Computed values

* H-transfer step from adsorbed CH3CNH to the Pt(111) surface, CH3CNH* → CH2CNH* + H*: harmonic transition-state theory on rev-vdW-DF2 (remark: this method missed its lab check on barriers) log₁₀ of the forward rate constant k_f (s⁻¹) at 200 °C -0.4, log₁₀ of the forward rate constant k_f (s⁻¹) at 300 °C 1.8, log₁₀ of the forward rate constant k_f (s⁻¹) at 400 °C 3.4, log10 of the reverse rate coefficient in s⁻¹ per surface site at 300 °C, for unit coverages of the reacting species 6.0
* homogeneous gas-phase protolytic reaction between Ti(CH3)Cl3 and N2H4 producing Ti(NH2NH)(CH3)Cl2 and HCl: transition-state theory with Eckart tunneling on ωB97M-V//ωB97X-D3(BJ) (remark: this method missed its lab check on rates) log10(k_∞/cm³ molecule⁻¹ s⁻¹) at 100 °C -15.8, log10(k_∞/cm³ molecule⁻¹ s⁻¹) at 200 °C -15.5, log10(k_∞/cm³ molecule⁻¹ s⁻¹) at 300 °C -15.3, log10(k_∞/cm³ molecule⁻¹ s⁻¹) at 400 °C -15.2
* adsorbed N2O on the Si0.5Ge0.5(100)-2×1 surface with singly Cl-terminated dimers (one Cl per dimer atom), coverage 0.82 per nm², reacted: split into N2 (unbound) and O (on Si), 1 N-O bond opened: r2SCAN+rVV10 (remark: not checked against measurements; one random arrangement of the alloy; other products may be lower) reactive adsorption energy from the gas (negative if exothermic) -4.22 eV
* Ga-Zn-O in the amorphous phase (Ga:Zn at. ratio 1:1), O atom (bonded to 2 Ga and 1 Zn; 3.67 Å from the defect) at interstitial H (charge -1; as a hydroxyl; nearest metals Zn at 2.3 Å, Zn at 2.5 Å, Zn at 2.6 Å, Zn at 2.6 Å and Ga at 2.8 Å): HSE06 on r2SCAN geometries (remark: such values missed their lab check; a learned potential made the glass; metals trap two of the electrons) nuclear quadrupole coupling constant C_Q of ¹⁷O 5.63 MHz
* (001) SnF4, ligand transfer F* + SiCl3(CH3) → Cl* + SiFCl2(CH3), which hands Cl to a top Sn atom (originally bonded to 6 F), 1.65 nm² cell: rev-vdW-DF2//r2SCAN+rVV10 (remark: not checked against measurements) adsorption energy of the reactant in the initial state, negative when bound -0.27 eV, reaction energy ΔE = E(separated products) − E(separated reactants) -0.80 eV, ΔE_rxn (separated reactants → adsorbed products, before desorption) -1.14 eV, energy to desorb the gaseous product 0.34 eV
* thermal ALD of Rh on Rh(211) from Rh(MeCp)(chd), then O2, doses: 10 Pa for 2 s then 100 Pa for 10 s, with 5 s purges, chd: 1,3-cyclohexadiene: a mean-field microkinetic model on rev-vdW-DF2 (worse than guessing on published processes) (remark: this model missed its lab check; every site acts as a step edge in the model; the precursor already loosens a ligand as it lands; the model has no sink for the precursor's carbon, so any that stays limits growth; crowding rests on a rough rule; saturation is unsure, as dense layers rebuild the surface; by-products leave only because the model's crowding weakens their binding; self-limited growth) net growth per cycle (GPC) of Rh at 300 °C 16 atoms/nm², net growth per cycle (GPC) of Rh at 400 °C 18 atoms/nm²
* monoclinic HfO2 (P21/c), Al on Hf's site next to Ta on Hf's site, charge +1, spin 1/2, about C1 symmetry, nucleus: Hf with 7 O at 2.03 to 2.28 Å, 2.28 Å from the atom with the most spin: hybrid DFT (HSE06) (remark: a lower, rearranged state exists; the isotropic part lacks core polarization) ¹⁷⁷Hf isotropic hyperfine parameter a_iso -14.6 MHz, ¹⁷⁷Hf dipolar HFC A_dip (A∥ = A_iso + 2A_dip) -0.76 MHz
* otherwise clean GaAs(110), reaction PHC(CH3)3* → PH* + H* + CH2C(CH3)2(g) (β-hydride elimination; the group's β H atom goes to a surface As atom that is three or more bonds from its site) at two bonded surface atoms (Ga-PHC(CH3)3 and As-H), 1.35 nm² cell: r2SCAN+rVV10 ZPE contribution to the activation energy -0.15 eV, ZPE contribution to the reaction energy, taken to the separated products -0.20 eV
* SiO2(0001) (α-quartz) with a surface hydroxyl density of 9.7 nm⁻² in the form of geminal silanols, etch step (*O)2Si(OH)2 + HF(g) + MeOH(g) → (*O)2SiF(OH) + CH3OH(g) + H2O(g) (HF replacing OH, with MeOH as the proton's relay), 1.44 nm² cell: rev-vdW-DF2//r2SCAN+rVV10 (remark: r2SCAN+rVV10 missed its lab check on barriers) reaction barrier with respect to the adsorbed reactant 0.72 eV, TS energy relative to separated reactants -0.40 eV, E_a,rev (from the adsorbed products) 0.57 eV, max_(i<j) (E_j − E_i) along the reaction path, including desorption 1.14 eV
* β-phase Si3N4 (0001) surface with areal densities of 6.0 NH2/nm² and 6.0 NH/nm², band of the scissor of NH2 bonded to Hf (mixed with the scissor of NH2 bonded to Hf and Si; 2 modes per cell) at the reacting site after the step N-HfCl(NH2)2* + NH3 → N-Hf(NH2)3* + HCl (earlier: HfCl4 binds at N-H and loses Cl as HCl, then NH3 replaces the grafted group's Cl with NH2, releasing HCl (twice)), 1.5 nm² cell: r2SCAN+rVV10 (remark: not checked against measurements; the product may have lower forms) infrared intensity per cell for polarization perpendicular to the surface 4.9 km/mol
* antipolar ZrO2, orthorhombic, SG 61 (Pbca), clamped to the polar phase's (011) plane at +2% biaxial strain, in its own lowest orientation: r2SCAN+rVV10 average volume per cation 34.50 Å3, half the trace of the in-plane stress tensor (tensile positive) 8.5 GPa
* Zn2SiO4 in the amorphous state, reaction Zn-O + H2 → Zn-H + H-O of one molecule with one Zn-O bond, at one 2.01 Å bond picked for a low product, with the attacked Zn bonded to 5 O, and the leaving O to 1 Si and 2 Zn at angles of 95° and 140° to the bond: r2SCAN+rVV10 (remark: this method missed its lab check on reaction energies; a learned potential made the glass; other bonds change too; the search is unsure in glasses with a metal; reducing the cations instead may be far more favourable) ΔE_r with respect to the isolated gas molecule and the empty glass host (exothermic if < 0) -0.67 eV
* a perfect crystal of fcc Ir, pulled normal to (210) at 0 K with the lateral lattice held and no shear, in its smallest cell, which allows no slip, tension positive: RPBE normal traction at 18% strain 42.5 GPa, normal traction at 18.75% strain 42.4 GPa, normal traction at 19.5% strain 42.4 GPa, normal traction at 21% strain 42.3 GPa, normal traction at 24% strain 42.3 GPa, normal traction at 27% strain 42.3 GPa
* MgZnO2 (Pmc21) with Ce on 3.12% of the Mg sites (6.6×10²⁰ cm⁻³), ordered alloy, periodic array of neutral dopants, at the undoped r2SCAN lattice, no spin-orbit coupling: LAK on r2SCAN geometries (remark: the same calculation in HSE06 missed its lab check) rigid-band blue shift of the absorption edge of the undoped host at the same electron density 0.746 eV, optical mass m_opt of the unperturbed host bands filled to the same electron concentration 0.441 m_0, ħω_p (unscreened, undoped host in the RBA, equal electron density) 1.44 eV
* the reaction HfH(NH)* → HfH* + NH* on Hf/N-terminated HfN(100): r2SCAN+rVV10//rev-vdW-DF2 (remark: this method puts whole depositions too far uphill) reaction energy with each species adsorbed separately 2.17 eV
* Ni_Si at the coherent C54-TiSi2(001)/O-terminated SiO2(0001) (α-quartz) interface, one solute atom per 0.59 nm², matched at 1:1 surface cells, rotated by 0.1°, SiO2 strained by -2.9% and -3.4%, with a the shortest axis and c the longest: DFT-PBEsol (remark: the same calculation in r2SCAN missed its lab check; an idealized interface, with no sites tried inside the SiO2; the conductor would break within itself first; the fracture surfaces are metastable; the bare oxygen-rich face may have a lower form) Δ(2γ_int) per solute atom in the Rice-Wang model, solute on the TiSi2 fracture surface (negative = embrittling) 0.04 eV
* amorphous phase of In-Ga-Zn-O with 1:3:6 cation stoichiometry, O atom (bonded to 2 In and 2 Zn; 3.51 Å from the defect) at interstitial H (charge -1; as a hydroxyl; nearest metals Zn at 2.5 Å, Zn at 2.6 Å, In at 2.7 Å, In at 2.8 Å and In at 3.1 Å): DFT (r2SCAN) (remark: not checked against measurements; a learned potential made the glass; metals trap two of the electrons, and in HSE06 such forms are almost never as stable as charge +1; without the cell's charged background, about 0.2 eV higher per unit of positive charge; with the core hole its sign may differ) ΔE_B(O 1s, initial state) with respect to the pristine-film O average -0.27 eV, initial-state oxygen 1s core-electron binding energy minus that of the same atom without the defect -0.01 eV
* RuAl/Zn0.67Mg0.33O/RuAl stack in short circuit ((0001)-oriented wurtzite film, Al-terminated (001) electrodes), 8 cation planes thick, ordered alloy with zigzag chains of the rarer cation, CsCl-type RuAl strained to fit the film, abrupt single-domain model, planes counted from the interface that the polarization points away from: r2SCAN+rVV10 (remark: not checked against measurements; the electrode is strained by up to 5.9%) mean QTAIM charge of the cations in cation plane 7 1.39 e, mean QTAIM charge of the cations in cation plane 8 0.99 e
* amorphous In-Ga oxide (In:Ga = 1:2), O atom (bonded to 3 Ga; 3.55 Å from the defect) at an O vacancy (charge 0; the missing O was bonded to 2 In and 2 Ga; nearest metals Ga at 1.5 Å, In at 1.8 Å, In at 2.2 Å, Ga at 2.5 Å and Ga at 3.7 Å): LAK on r2SCAN geometries (remark: such values missed their lab check; a learned potential made the glass) nuclear quadrupole coupling constant C_Q of ¹⁷O 5.63 MHz
* one adsorbed Ti atom on a (110)-oriented Mo substrate compressed by 3% along both in-plane directions: transition-state theory on RPBE with r2SCAN+rVV10's prefactor (remark: not checked against measurements) hopping rate per path in the easiest direction at 25 °C 1.6e+07 s⁻¹, hopping rate per path in the easiest direction at 100 °C 1.8e+08 s⁻¹, hopping rate per path in the easiest direction at 250 °C 3e+09 s⁻¹, hopping rate per path in the easiest direction at 400 °C 1.4e+10 s⁻¹
* GaN(0001), with OH on three in four of the top Ga atoms and H2O on the rest, reaction O-H* + SiH3(NiPr2) → O-SiH3* + HNiPr2 (first ligand exchange), 1.05 nm² cell: r2SCAN+rVV10 (remark: other bonds change too; the polar slab has an unscreened field) d_Si-O (new bond, final state) 1.63 Å
* single aluminum atom on the (100) face of tantalum: DFT-PBEsol (remark: the same calculation in r2SCAN+rVV10 missed its lab check on barriers) ΔE_hop, easy direction 1.352 eV, surface exchange barrier 1.772 eV
* Sn replacing In, plus added F, near the interface of an amorphous HfO2 layer on amorphous In2O3, 3.0 Å into the amorphous In2O3 from interface 1: TASK (remark: one site in one model; a metastable level in HSE06; the glass itself may hold the carrier; involves a charge at which the stack's own anions bond to each other; the same calculation in HSE06 missed its lab check) ε(+2/+1) − E_VBM, a-In2O3 0.05 eV
* V_O near the interface of orthorhombic Hf0.5Zr0.5O2 with its (100) face on amorphous Al2O3, 1.3 Å into the amorphous Al2O3 from interface 1, total charge +1, reaction: H in the O vacancy → the vacancy + H on a nearby anion: DFT (r2SCAN) (remark: one path at one site in one model; not checked against measurements) ΔE‡ (forward) 2.35 eV
* ordered Hf0.5Zr0.5O2 (Pc), pair made of Y replacing Zr and C replacing O, polar orthorhombic phase, Hf and Zr in alternate (001) planes, charge +2, spin 1/2, on the O site with 2 Hf and 2 Zr at a mean 2.19 Å, about C1 symmetry, nucleus: Zr with 6 O at 2.06 to 2.19 Å and 1 C at 2.34 Å, 2.34 Å from the atom with the most spin: hybrid DFT (HSE06) (remark: the isotropic part is numerically unsure by about 3 MHz; the isotropic part lacks core polarization) ⁹¹Zr principal hyperfine coupling constant of smallest magnitude 3.30 MHz, zirconium-91 principal hyperfine coupling (intermediate in magnitude) 8.46 MHz, zirconium-91 principal hyperfine coupling (largest in magnitude) -9.90 MHz
* F-decorated O vacancy near the Al2O3 interface on the As-terminated GaAs(001) surface, 1.8 Å into the amorphous Al2O3 from interface 1, the upper As-terminated (001) face of GaAs against Al2O3: DFT (r2SCAN) (remark: one site in one model; not checked against measurements) E_b (>0 bound) vs. interstitial F at 5.4 Å in a-Al2O3, E_F = E_VBM(GaAs) 1.35 eV
* the reaction SiHN(C(CH3)(NCH3))(CH3)* → SiN(C(CH3)(NCH3))(CH3)* + H* on Ni/Si-terminated NiSi(010) (axes b < a < c): harmonic transition-state theory on r2SCAN+rVV10//rev-vdW-DF2 (remark: the same calculation in rev-vdW-DF2 missed its lab check on barriers) log₁₀ of the forward rate constant k_f (s⁻¹) at 200 °C 7.4, log₁₀ of the forward rate constant k_f (s⁻¹) at 300 °C 8.5, log₁₀ of the forward rate constant k_f (s⁻¹) at 400 °C 9.3, log10 of the reverse rate coefficient in s⁻¹ per surface site at 300 °C, for unit coverages of the reacting species 5.3
* clean Si(100)-p(2×2) with buckled dimers, one impact of a neutral 25 eV Xe atom, incident along the normal, on a line that passes 1.79 Å from Si at the top and 0.84 Å from Si 1.4 Å below the top, slab at 0 K, at the moment of the greatest force on the projectile: r2SCAN+rVV10 on r2SCAN geometries (remark: not checked against measurements; one trajectory, not a mean) PE vs. resting slab + distant projectile 6.14 eV
* beta-Ga2O3, pair made of a vacancy on the Ga sublattice and Hf replacing Ga, on the Ga site with 4 O neighbours at a mean 1.84 Å and the Ga site with 4 O neighbours at a mean 1.84 Å, net spin 2 μB at charge 0 and 1 μB at charge -1: HISS (remark: it has rearranged away from the named sites; one charge is never the lowest (negative U); such values missed their lab check) luminescence band width at 0 K for capture of an electron by the defect with charge 0 0.58 eV
* zinc-blende ZnS (F-43m), Ag on Zn's site next to Al on Zn's site, charge 0, atom: S with 1 Al at 2.23 Å, 2 Zn at 2.34 Å and 1 Ag at 2.51 Å, 2.2 Å from the defect: r2SCAN ΔSCF (remark: such values missed their lab check, which had only other elements) S 2p core-level shift relative to the perfect crystal 0.04 eV, initial-state contribution to the S 2p core-level shift relative to the perfect crystal -0.04 eV, ΔE_B(S 2p) due to final-state effects (vs. the pristine host) 0.08 eV
* reaction SiI* + H* → HI* + Si* on Si-terminated NiSi2(111) precovered with 15.6 Si per nm², 1.15 nm² cell: RPBE//rev-vdW-DF2 (remark: an adsorbed state may be short-lived; the surface itself rearranges; no saddle, and the path may rise further) maximum of the proposed path's energy profile (separately adsorbed products set to zero) 0.28 eV
* (111) facet of Y2O3 in the bixbyite structure, hydroxylated to 3.1 bridging OH per nm², Cl atom (in Cl3Ti; bonded to Ti, and to 2 Y of the surface; one of 2 alike) of the adsorbed product of the step O-H* + TiCl4 → O-TiCl3* + HCl, coverage 0.52 per nm²: r2SCAN ΔSCF on r2SCAN+rVV10 geometries (remark: its lab check passed, but had no case like this; the product may have lower forms) Cl 2p3/2 BE (vs. E_vac of the adsorbate-free surface, one-point calibration to experiment) 202.72 eV